Relaxed structures from a DFT study of CH2OH adsorbed on Mo(110) precovered with 8.9 Cl per nm²

They can include metastable forms and reference structures, such as a clean host or a free molecule. Learned potentials proposed many of the starting structures, and made any amorphous part.

A slab (CCl10H3Mo64O), relaxed in rev-vdW-DF2 with the first 32 atoms held:
79
Lattice="10.9074 0 0 -3.6358 10.2836 0 0 0 22.5" pbc="T T F"
Mo 0 0 6
Mo 2.727 0 6
Mo 5.454 0 6
Mo 8.181 0 6
Mo -0.909 2.571 6
Mo 1.818 2.571 6
Mo 4.545 2.571 6
Mo 7.272 2.571 6
Mo -1.818 5.142 6
Mo 0.909 5.142 6
Mo 3.636 5.142 6
Mo 6.363 5.142 6
Mo -2.727 7.713 6
Mo 0 7.713 6
Mo 2.727 7.713 6
Mo 5.454 7.713 6
Mo 0.909 1.285 8.226
Mo 3.636 1.285 8.226
Mo 6.363 1.285 8.226
Mo 9.089 1.285 8.226
Mo 0 3.856 8.226
Mo 2.727 3.856 8.226
Mo 5.454 3.856 8.226
Mo 8.181 3.856 8.226
Mo -0.909 6.427 8.226
Mo 1.818 6.427 8.226
Mo 4.545 6.427 8.226
Mo 7.272 6.427 8.226
Mo -1.818 8.998 8.226
Mo 0.909 8.998 8.226
Mo 3.636 8.998 8.226
Mo 6.363 8.998 8.226
Mo 5.467 0.006 10.35
Mo 2.737 0.002 10.43
Mo 4.551 2.594 10.442
Mo 9.087 5.13 10.356
Mo -2.703 7.722 10.427
Mo -0.001 7.71 10.42
Mo -0.906 2.566 10.508
Mo 1.793 2.579 10.476
Mo 7.255 2.581 10.465
Mo 0.908 5.136 10.467
Mo 3.649 5.136 10.529
Mo 6.356 5.153 10.48
Mo 2.723 7.695 10.478
Mo 5.449 7.721 10.505
Mo -3.634 10.279 10.537
Mo 4.55 10.268 10.524
Mo 3.591 1.279 12.523
Mo 8.263 3.933 12.532
Mo -0.993 6.253 12.521
Mo 1.071 9.116 12.503
Mo 6.23 1.195 12.578
Mo 0.955 1.257 12.634
Mo 2.665 3.844 12.649
Mo 7.257 6.439 12.578
Mo 4.46 6.439 12.724
Mo 1.799 6.457 12.671
Mo -1.701 8.932 12.738
Mo 3.719 8.978 12.738
Mo 6.431 8.955 12.652
Mo 9.006 1.32 12.787
Mo 0.029 3.793 12.754
Mo 5.385 3.72 12.901
Cl 0.038 7.686 14.288
Cl 7.228 2.585 14.441
Cl 5.976 5.6 14.53
Cl 2.388 0.443 14.571
Cl -0.234 2.1 14.623
Cl -1.345 4.918 14.618
Cl 7.775 8.111 14.628
Cl 5.205 9.811 14.62
Cl 2.175 9.96 14.595
C 4.191 3.274 14.83
O 2.77 3.646 14.838
Cl 3.007 6.618 14.9
H 4.227 2.217 15.118
H 2.717 4.58 15.175
H 4.679 3.852 15.629

A slab (CCl10H3Mo64O), relaxed in rev-vdW-DF2 with the first 32 atoms held:
79
Lattice="10.9074 0 0 -3.6358 10.2836 0 0 0 22.5" pbc="T T F"
Mo 0 0 6
Mo 2.727 0 6
Mo 5.454 0 6
Mo 8.181 0 6
Mo -0.909 2.571 6
Mo 1.818 2.571 6
Mo 4.545 2.571 6
Mo 7.272 2.571 6
Mo -1.818 5.142 6
Mo 0.909 5.142 6
Mo 3.636 5.142 6
Mo 6.363 5.142 6
Mo -2.727 7.713 6
Mo 0 7.713 6
Mo 2.727 7.713 6
Mo 5.454 7.713 6
Mo 0.909 1.285 8.226
Mo 3.636 1.285 8.226
Mo 6.363 1.285 8.226
Mo 9.089 1.285 8.226
Mo 0 3.856 8.226
Mo 2.727 3.856 8.226
Mo 5.454 3.856 8.226
Mo 8.181 3.856 8.226
Mo -0.909 6.427 8.226
Mo 1.818 6.427 8.226
Mo 4.545 6.427 8.226
Mo 7.272 6.427 8.226
Mo -1.818 8.998 8.226
Mo 0.909 8.998 8.226
Mo 3.636 8.998 8.226
Mo 6.363 8.998 8.226
Mo 8.164 0.018 10.445
Mo -0.905 2.578 10.431
Mo 7.289 2.596 10.366
Mo 0.918 5.132 10.442
Mo -1.816 5.151 10.41
Mo -0.009 7.713 10.393
Mo 2.712 7.733 10.435
Mo -0.888 10.255 10.44
Mo 1.814 10.281 10.439
Mo 1.837 2.56 10.506
Mo 4.547 2.565 10.483
Mo 3.644 5.139 10.518
Mo 6.349 5.146 10.534
Mo 5.444 7.709 10.546
Mo 8.148 7.714 10.491
Mo 7.272 10.274 10.509
Mo 6.498 1.482 12.486
Mo -0.969 6.369 12.469
Mo 1.041 1.18 12.595
Mo 9.172 1.365 12.647
Mo 8.21 3.866 12.613
Mo 1.776 6.409 12.619
Mo 0.687 8.836 12.62
Mo 6.279 9.037 12.621
Mo 3.67 1.284 12.672
Mo -0.008 3.773 12.658
Mo 2.754 3.812 12.694
Mo 5.482 3.944 12.734
Mo 4.461 6.469 12.661
Mo 3.481 9.036 12.701
Mo -1.853 8.962 12.788
Mo 7.297 6.448 12.922
Cl 5.454 0.078 14.264
Cl 1.337 4.849 14.533
Cl 4.973 10.02 14.543
Cl -0.143 2.037 14.59
Cl 6.961 2.809 14.58
Cl 8.921 5.375 14.554
Cl 3.156 7.403 14.623
H 0.577 8.226 14.574
Cl 7.496 8.284 14.631
C -0.536 8.524 14.636
Cl 5.64 5.597 14.651
Cl 3.51 2.593 14.807
H -0.922 7.595 15.075
H 2.867 0.115 15.199
O -0.729 9.515 15.62

A slab (CCl10H3Mo64O), relaxed in rev-vdW-DF2 with the first 32 atoms held:
79
Lattice="10.9074 0 0 -3.6358 10.2836 0 0 0 22.5" pbc="T T F"
Mo 0 0 6
Mo 2.727 0 6
Mo 5.454 0 6
Mo 8.181 0 6
Mo -0.909 2.571 6
Mo 1.818 2.571 6
Mo 4.545 2.571 6
Mo 7.272 2.571 6
Mo -1.818 5.142 6
Mo 0.909 5.142 6
Mo 3.636 5.142 6
Mo 6.363 5.142 6
Mo -2.727 7.713 6
Mo 0 7.713 6
Mo 2.727 7.713 6
Mo 5.454 7.713 6
Mo 0.909 1.285 8.226
Mo 3.636 1.285 8.226
Mo 6.363 1.285 8.226
Mo 9.089 1.285 8.226
Mo 0 3.856 8.226
Mo 2.727 3.856 8.226
Mo 5.454 3.856 8.226
Mo 8.181 3.856 8.226
Mo -0.909 6.427 8.226
Mo 1.818 6.427 8.226
Mo 4.545 6.427 8.226
Mo 7.272 6.427 8.226
Mo -1.818 8.998 8.226
Mo 0.909 8.998 8.226
Mo 3.636 8.998 8.226
Mo 6.363 8.998 8.226
Mo 0.91 5.135 10.435
Mo -1.79 5.165 10.409
Mo 2.729 7.696 10.426
Mo 5.417 7.73 10.446
Mo 1.809 10.271 10.376
Mo 8.175 0.017 10.48
Mo 10.875 0.025 10.52
Mo 1.829 2.556 10.469
Mo 4.544 2.553 10.479
Mo 7.284 2.583 10.452
Mo 9.991 2.559 10.458
Mo 3.654 5.138 10.495
Mo 6.354 5.153 10.49
Mo -2.733 7.729 10.477
Mo 0.013 7.686 10.457
Mo -0.921 10.272 10.471
Mo 6.209 1.187 12.561
Mo 0.039 3.808 12.6
Mo 2.765 3.766 12.646
Mo 8.287 4.086 12.59
Mo 1.879 6.378 12.605
Mo 7.157 6.594 12.576
Mo 3.622 8.928 12.573
Mo -1.781 8.994 12.577
Mo 0.934 9.107 12.56
Mo 0.901 1.249 12.699
Mo 5.518 3.883 12.659
Mo 6.358 9 12.719
Mo 3.576 1.355 12.796
Mo 8.963 1.458 12.771
Mo -0.953 6.346 12.753
Mo 4.558 6.365 12.773
Cl 7.283 2.603 14.361
Cl 0.496 5.378 14.489
Cl -0.442 8.151 14.468
Cl 4.916 9.911 14.544
Cl 5.072 0.271 14.614
Cl -0.328 2.318 14.618
Cl 8.287 5.752 14.588
Cl 3.099 7.358 14.6
Cl -2.977 9.732 14.577
C 3.134 2.384 14.81
O 2.605 3.739 14.82
Cl 5.213 5.05 14.9
H 3.336 4.333 15.15
H 4.103 2.418 15.325
H 2.435 1.753 15.379

A slab (CCl10H3Mo64O), relaxed in rev-vdW-DF2 with the first 32 atoms held:
79
Lattice="10.9074 0 0 -3.6358 10.2836 0 0 0 22.5" pbc="T T F"
Mo 0 0 6
Mo 2.727 0 6
Mo 5.454 0 6
Mo 8.181 0 6
Mo -0.909 2.571 6
Mo 1.818 2.571 6
Mo 4.545 2.571 6
Mo 7.272 2.571 6
Mo -1.818 5.142 6
Mo 0.909 5.142 6
Mo 3.636 5.142 6
Mo 6.363 5.142 6
Mo -2.727 7.713 6
Mo 0 7.713 6
Mo 2.727 7.713 6
Mo 5.454 7.713 6
Mo 0.909 1.285 8.226
Mo 3.636 1.285 8.226
Mo 6.363 1.285 8.226
Mo 9.089 1.285 8.226
Mo 0 3.856 8.226
Mo 2.727 3.856 8.226
Mo 5.454 3.856 8.226
Mo 8.181 3.856 8.226
Mo -0.909 6.427 8.226
Mo 1.818 6.427 8.226
Mo 4.545 6.427 8.226
Mo 7.272 6.427 8.226
Mo -1.818 8.998 8.226
Mo 0.909 8.998 8.226
Mo 3.636 8.998 8.226
Mo 6.363 8.998 8.226
Mo 5.469 0.023 10.351
Mo 7.283 2.573 10.428
Mo 6.337 5.134 10.428
Mo 9.077 5.138 10.362
Mo -2.721 7.709 10.445
Mo 0.008 7.727 10.417
Mo 0.002 0.002 10.535
Mo 8.196 0.009 10.483
Mo -0.905 2.568 10.506
Mo 1.831 2.552 10.544
Mo 4.52 2.561 10.472
Mo 0.894 5.145 10.461
Mo 3.605 5.161 10.483
Mo 2.715 7.704 10.464
Mo 5.466 7.707 10.506
Mo -0.885 10.259 10.495
Mo 5.425 3.909 12.539
Mo 8.199 3.916 12.527
Mo -1.011 6.261 12.496
Mo 1.086 9.28 12.546
Mo 0.935 1.257 12.648
Mo 6.231 1.305 12.57
Mo 1.781 6.547 12.644
Mo 3.706 9.038 12.569
Mo -0.012 3.822 12.736
Mo 2.634 3.93 12.682
Mo 4.473 6.421 12.7
Mo 7.176 6.414 12.674
Mo -1.702 8.939 12.669
Mo 6.391 8.953 12.656
Mo 9.01 1.294 12.833
Mo 3.582 1.545 13.085
Cl 0.057 7.732 14.235
Cl 7.476 2.485 14.453
Cl 2.064 0.208 14.617
Cl -0.258 2.132 14.62
Cl -1.347 4.971 14.606
Cl 5.796 5.343 14.612
Cl 7.637 7.938 14.611
Cl 5.023 9.76 14.599
Cl 5.189 0.325 14.66
Cl 3.092 6.956 14.785
O 2.626 3.977 14.853
C 3.478 2.791 14.988
H 3.028 4.799 15.225
H 4.48 3.104 15.309
H 3.025 2.178 15.781

A slab (Cl10Mo64), relaxed in rev-vdW-DF2 with the first 32 atoms held:
74
Lattice="10.9074 0 0 -3.6358 10.2836 0 0 0 22.5" pbc="T T F"
Mo 0 0 6
Mo 2.727 0 6
Mo 5.454 0 6
Mo 8.181 0 6
Mo -0.909 2.571 6
Mo 1.818 2.571 6
Mo 4.545 2.571 6
Mo 7.272 2.571 6
Mo -1.818 5.142 6
Mo 0.909 5.142 6
Mo 3.636 5.142 6
Mo 6.363 5.142 6
Mo -2.727 7.713 6
Mo 0 7.713 6
Mo 2.727 7.713 6
Mo 5.454 7.713 6
Mo 0.909 1.285 8.226
Mo 3.636 1.285 8.226
Mo 6.363 1.285 8.226
Mo 9.089 1.285 8.226
Mo 0 3.856 8.226
Mo 2.727 3.856 8.226
Mo 5.454 3.856 8.226
Mo 8.181 3.856 8.226
Mo -0.909 6.427 8.226
Mo 1.818 6.427 8.226
Mo 4.545 6.427 8.226
Mo 7.272 6.427 8.226
Mo -1.818 8.998 8.226
Mo 0.909 8.998 8.226
Mo 3.636 8.998 8.226
Mo 6.363 8.998 8.226
Mo 9.083 5.155 10.347
Mo 1.833 10.282 10.347
Mo 4.561 2.553 10.444
Mo 7.286 2.577 10.423
Mo 0.886 5.151 10.444
Mo 0.001 7.729 10.423
Mo 0.003 0.004 10.542
Mo 2.745 0.004 10.509
Mo 8.19 0.007 10.464
Mo -0.911 2.589 10.509
Mo 1.82 2.573 10.522
Mo 3.631 5.135 10.49
Mo 6.349 5.125 10.461
Mo -2.724 7.724 10.465
Mo 2.716 7.695 10.461
Mo 5.452 7.71 10.523
Mo 6.248 1.18 12.514
Mo 8.31 4.033 12.523
Mo -0.97 6.283 12.514
Mo 1.031 9.181 12.523
Mo 0.907 1.281 12.638
Mo 2.712 3.837 12.588
Mo 5.485 3.84 12.641
Mo 1.792 6.453 12.641
Mo 4.51 6.378 12.674
Mo 7.209 6.456 12.669
Mo 3.685 8.951 12.669
Mo 6.357 8.991 12.662
Mo 8.967 1.317 12.761
Mo 3.565 1.365 12.807
Mo 0.098 3.817 12.806
Mo -1.746 8.895 12.761
Cl 7.304 2.606 14.311
Cl 0.021 7.755 14.311
Cl 2.112 0.4 14.625
Cl 5.129 0.39 14.603
Cl -0.328 2.125 14.622
Cl -1.342 4.965 14.603
Cl 5.732 5.372 14.626
Cl 3.154 7.197 14.625
Cl 7.622 8.019 14.623
Cl 5.021 9.859 14.624
